{"formula": "amorphous In-Ga mixed oxide with a molar In-to-Ga ratio of 3:1", "case": "In atom (bonded to 6 O; to 7 O without the defect; 2.44 Å from the defect) at an O vacancy holding one H (charge +1; as H on metal; the missing O was bonded to 4 In; nearest metals In at 2.0 Å, In at 2.2 Å, In at 2.4 Å, In at 2.6 Å and In at 3.3 Å)", "xc": "LAK on r2SCAN geometries", "remark": "such values missed their lab check, which had only other elements; a learned potential made the glass", "¹¹⁵In NMR quadrupolar coupling parameter C_Q [MHz]": -202}